Cu1 Sb3 Ti2 (space group P-4m2) was studied in r2SCAN+rVV10 (remark: the magnetic order is undecided), where its net spin moment equals 0.08 μB/atom.

Cd1 O4 Sr3 (space group R-3c) was studied in r2SCAN, where its net spin moment equals 0.00 μB/atom.

Ca1 Ge4 O9 (space group C2) was studied in r2SCAN, where its net spin moment equals 0.00 μB/atom.

B4 Gd1 Rh4 (space group P4_2/nmc) was studied in r2SCAN (remark: the magnetic order is undecided), where its net spin moment equals 0.80 μB/atom.

As1 Nd5 Te4 (space group R-3m) was studied in r2SCAN+rVV10 (remark: 4f moments left out), where its net spin moment equals 0.00 μB/atom.

Au1 Rh2 Zr1 (space group Fm-3m) was studied in r2SCAN, where its net spin moment equals 0.00 μB/atom.

Cu2 F8 Gd1 Na1 (space group I422) was studied in r2SCAN+U (remark: the magnetic order is undecided), where its net spin moment equals 0.42 μB/atom.

C2 K1 N3 (space group P2_1/c) was studied in r2SCAN, where its net spin moment equals 0.00 μB/atom.

C4 Nb5 Ta1 (space group C2/m) was studied in r2SCAN, where its net spin moment equals 0.00 μB/atom.

Within r2SCAN, half-Heusler ScAuSn (space group F-43m) is found to have a net spin moment of 0.00 μB/atom.

Cs2 Mn1 Te2 (space group Ibam) was studied in r2SCAN+rVV10, where its net spin moment equals 0.00 μB/atom.

Cs2 Ge1 Li2 O4 (space group P-1) was studied in r2SCAN, where its net spin moment equals 0.00 μB/atom.